Simulation summary

1. Y3RhPt2ZnSn2 [Amm2], tin-119 Mössbauer spectra: DFT-r2SCAN Sn isomer shift relative to CaSnO3 or SnO2 1.71 mm/s, Sn Mössbauer ΔEQ 0.39 mm/s, principal component of the electric field gradient at the tin site -4.47 ×10²¹ V/m², Sn quadrupolar asymmetry parameter ηQ 0.55
2. Ti3SnO8 [Immm], 119Sn Mössbauer spectrum: DFT-r2SCAN Sn isomer shift relative to CaSnO3 or SnO2 0.04 mm/s, Sn Mössbauer ΔEQ -0.32 mm/s, principal component of the electric field gradient at the tin site 3.62 ×10²¹ V/m², Sn quadrupolar asymmetry parameter ηQ 0.67
3. In5Ga5Sn [P-6m2], tin-119 Mössbauer spectra: DFT-r2SCAN Sn isomer shift relative to CaSnO3 or SnO2 2.68 mm/s, Sn Mössbauer ΔEQ -0.18 mm/s, principal component of the electric field gradient at the tin site 2.18 ×10²¹ V/m², Sn quadrupolar asymmetry parameter ηQ 0.00
4. La3AgSnSe7 [P6_3], tin-119 Mössbauer spectra: r²SCAN+rVV10 Sn isomer shift relative to CaSnO3 or SnO2 1.61 mm/s, Sn Mössbauer ΔEQ 0.24 mm/s, principal component of the electric field gradient at the tin site -2.91 ×10²¹ V/m², Sn quadrupolar asymmetry parameter ηQ 0.00
5. Sc2Pt4SnSi [Amm2], tin-119 Mössbauer spectra: DFT-r2SCAN Sn isomer shift relative to CaSnO3 or SnO2 1.58 mm/s, Sn Mössbauer ΔEQ -1.06 mm/s, principal component of the electric field gradient at the tin site 12.5 ×10²¹ V/m², Sn quadrupolar asymmetry parameter ηQ 0.37
6. SrPdSn [P-62m], 119Sn Mössbauer spectrum: DFT-r2SCAN Sn isomer shift relative to CaSnO3 or SnO2 1.95 mm/s, Sn Mössbauer ΔEQ -0.85 mm/s, principal component of the electric field gradient at the tin site 9.92 ×10²¹ V/m², Sn quadrupolar asymmetry parameter ηQ 0.46
7. Mg3RuIr2Sn3 [P-62m], tin-119 Mössbauer spectra: DFT-r2SCAN Sn isomer shift relative to CaSnO3 or SnO2 1.67 mm/s, Sn Mössbauer ΔEQ -1.17 mm/s, principal component of the electric field gradient at the tin site 12.5 ×10²¹ V/m², Sn quadrupolar asymmetry parameter ηQ 0.91
8. CeCoSnH2 [P63/mmc], 119Sn Mössbauer spectrum: DFT-r2SCAN Sn isomer shift relative to CaSnO3 or SnO2 1.88 mm/s, Sn Mössbauer ΔEQ -2.03 mm/s, principal component of the electric field gradient at the tin site 24.5 ×10²¹ V/m², Sn quadrupolar asymmetry parameter ηQ 0.01
9. A15 Zr3Sn [Pm-3n], tin-119 Mössbauer spectra: DFT-r2SCAN Sn isomer shift relative to CaSnO3 or SnO2 1.51 mm/s, Sn Mössbauer ΔEQ 0.00 mm/s
10. HfTiSn [P6_3/mmc], tin-119 Mössbauer spectra: DFT-r2SCAN Sn isomer shift relative to CaSnO3 or SnO2 1.53 mm/s, Sn Mössbauer ΔEQ -0.51 mm/s, principal component of the electric field gradient at the tin site 6.14 ×10²¹ V/m², Sn quadrupolar asymmetry parameter ηQ 0.00
11. Ag2Ga10Sn [Fmmm], tin-119 Mössbauer spectra: DFT-r2SCAN Sn isomer shift relative to CaSnO3 or SnO2 3.00 mm/s, Sn Mössbauer ΔEQ 0.23 mm/s, principal component of the electric field gradient at the tin site -2.61 ×10²¹ V/m², Sn quadrupolar asymmetry parameter ηQ 0.69
12. YSnGe2 [P4/mmm], 119Sn Mössbauer spectrum: DFT-r2SCAN Sn isomer shift relative to CaSnO3 or SnO2 2.28 mm/s, Sn Mössbauer ΔEQ -0.88 mm/s, principal component of the electric field gradient at the tin site 10.6 ×10²¹ V/m², Sn quadrupolar asymmetry parameter ηQ 0.00
13. Sr3SnS4 [Pmm2], tin-119 Mössbauer spectra: r²SCAN+rVV10 Sn isomer shift relative to CaSnO3 or SnO2 3.73 mm/s, Sn Mössbauer ΔEQ -0.57 mm/s, principal component of the electric field gradient at the tin site 6.62 ×10²¹ V/m², Sn quadrupolar asymmetry parameter ηQ 0.42
14. Mg3Rh4Sn [P4/mmm], tin-119 Mössbauer spectra: DFT-r2SCAN Sn isomer shift relative to CaSnO3 or SnO2 1.28 mm/s, Sn Mössbauer ΔEQ -0.11 mm/s, principal component of the electric field gradient at the tin site 1.34 ×10²¹ V/m², Sn quadrupolar asymmetry parameter ηQ 0.00
15. Mg8Zn2Sn [C2/m], tin-119 Mössbauer spectra: DFT-r2SCAN Sn isomer shift relative to CaSnO3 or SnO2 2.08 mm/s, Sn Mössbauer ΔEQ -0.34 mm/s, principal component of the electric field gradient at the tin site 4.05 ×10²¹ V/m², Sn quadrupolar asymmetry parameter ηQ 0.04
16. Zn2Ga6Sn [P4/mmm], tin-119 Mössbauer spectra: DFT-r2SCAN Sn isomer shift relative to CaSnO3 or SnO2 2.86 mm/s, Sn Mössbauer ΔEQ -0.46 mm/s, principal component of the electric field gradient at the tin site 5.57 ×10²¹ V/m², Sn quadrupolar asymmetry parameter ηQ 0.00
17. Ti8WSn2 [Immm], tin-119 Mössbauer spectra: DFT-r2SCAN Sn isomer shift relative to CaSnO3 or SnO2 1.51 mm/s, Sn Mössbauer ΔEQ -0.43 mm/s, principal component of the electric field gradient at the tin site 4.60 ×10²¹ V/m², Sn quadrupolar asymmetry parameter ηQ 0.90
18. Hf3Rh2Sn3 [P-62m], 119Sn Mössbauer spectrum: DFT-r2SCAN Sn isomer shift relative to CaSnO3 or SnO2 1.78 mm/s, Sn Mössbauer ΔEQ 0.82 mm/s, principal component of the electric field gradient at the tin site -9.76 ×10²¹ V/m², Sn quadrupolar asymmetry parameter ηQ 0.28
19. CaPb2SnCl8 [P2/m], tin-119 Mössbauer spectra: r²SCAN+rVV10 Sn isomer shift relative to CaSnO3 or SnO2 4.36 mm/s, Sn Mössbauer ΔEQ -0.27 mm/s, principal component of the electric field gradient at the tin site 3.23 ×10²¹ V/m², Sn quadrupolar asymmetry parameter ηQ 0.31
20. Cs2Sn(IO3)6 [R-3], tin-119 Mössbauer spectra: DFT-r2SCAN Sn isomer shift relative to CaSnO3 or SnO2 -0.03 mm/s, Sn Mössbauer ΔEQ 0.08 mm/s, principal component of the electric field gradient at the tin site -0.92 ×10²¹ V/m², Sn quadrupolar asymmetry parameter ηQ 0.00
21. SnTeSe [Pnma], tin-119 Mössbauer spectra: r²SCAN+rVV10 Sn isomer shift relative to CaSnO3 or SnO2 2.77 mm/s, Sn Mössbauer ΔEQ -0.69 mm/s, principal component of the electric field gradient at the tin site 7.57 ×10²¹ V/m², Sn quadrupolar asymmetry parameter ηQ 0.79
22. rhombohedral SnTe, tin-119 Mössbauer spectra: r²SCAN+rVV10 Sn isomer shift relative to CaSnO3 or SnO2 3.47 mm/s, Sn Mössbauer ΔEQ 0.07 mm/s, principal component of the electric field gradient at the tin site -0.79 ×10²¹ V/m², Sn quadrupolar asymmetry parameter ηQ 0.00
23. Ba4SnSb4 [P4_2/nmc], tin-119 Mössbauer spectra: r²SCAN+rVV10 Sn isomer shift relative to CaSnO3 or SnO2 1.85 mm/s, Sn Mössbauer ΔEQ -0.01 mm/s, principal component of the electric field gradient at the tin site 0.099 ×10²¹ V/m², Sn quadrupolar asymmetry parameter ηQ 0.00
24. C16H22Br6F2N2Sn [P-1], 119Sn Mössbauer spectrum: r²SCAN+rVV10 Sn isomer shift relative to CaSnO3 or SnO2 1.04 mm/s, Sn Mössbauer ΔEQ -0.23 mm/s, principal component of the electric field gradient at the tin site 2.75 ×10²¹ V/m², Sn quadrupolar asymmetry parameter ηQ 0.23
25. Tl2In2SnI6 [C2/m], tin-119 Mössbauer spectra: r²SCAN+rVV10 Sn isomer shift relative to CaSnO3 or SnO2 4.02 mm/s, Sn Mössbauer ΔEQ -0.09 mm/s, principal component of the electric field gradient at the tin site 1.04 ×10²¹ V/m², Sn quadrupolar asymmetry parameter ηQ 0.49
26. ZrSnSb [Fddd], tin-119 Mössbauer spectra: DFT-r2SCAN Sn isomer shift relative to CaSnO3 or SnO2 2.30 mm/s, Sn Mössbauer ΔEQ 3.04 mm/s, principal component of the electric field gradient at the tin site -35.5 ×10²¹ V/m², Sn quadrupolar asymmetry parameter ηQ 0.44
27. Ca8CuSn2 [C2/m], tin-119 Mössbauer spectra: DFT-r2SCAN Sn isomer shift relative to CaSnO3 or SnO2 1.83 mm/s, Sn Mössbauer ΔEQ -0.53 mm/s, principal component of the electric field gradient at the tin site 5.67 ×10²¹ V/m², Sn quadrupolar asymmetry parameter ηQ 0.91
28. SrCuAgSn2 [I-4m2], tin-119 Mössbauer spectra: DFT-r2SCAN Sn isomer shift relative to CaSnO3 or SnO2 1.91 mm/s, Sn Mössbauer ΔEQ -0.75 mm/s, principal component of the electric field gradient at the tin site 9.09 ×10²¹ V/m², Sn quadrupolar asymmetry parameter ηQ 0.10
29. In3GaSn2 [Cmmm], 119Sn Mössbauer spectrum: DFT-r2SCAN Sn isomer shift relative to CaSnO3 or SnO2 2.61 mm/s, Sn Mössbauer ΔEQ -0.54 mm/s, principal component of the electric field gradient at the tin site 5.78 ×10²¹ V/m², Sn quadrupolar asymmetry parameter ηQ 0.87
30. Pd8SnAs2 [C2/m], 119Sn Mössbauer spectrum: DFT-r2SCAN Sn isomer shift relative to CaSnO3 or SnO2 1.54 mm/s, Sn Mössbauer ΔEQ -0.75 mm/s, principal component of the electric field gradient at the tin site 9.00 ×10²¹ V/m², Sn quadrupolar asymmetry parameter ηQ 0.16
31. LaGaSnGe [Pmmm], tin-119 Mössbauer spectra: DFT-r2SCAN Sn isomer shift relative to CaSnO3 or SnO2 2.34 mm/s, Sn Mössbauer ΔEQ -1.42 mm/s, principal component of the electric field gradient at the tin site 16.0 ×10²¹ V/m², Sn quadrupolar asymmetry parameter ηQ 0.66
32. Li2Cr2SnO6 [Cmce], 119Sn Mössbauer spectrum: DFT-r2SCAN Sn isomer shift relative to CaSnO3 or SnO2 0.37 mm/s, Sn Mössbauer ΔEQ 1.07 mm/s, principal component of the electric field gradient at the tin site -11.9 ×10²¹ V/m², Sn quadrupolar asymmetry parameter ηQ 0.76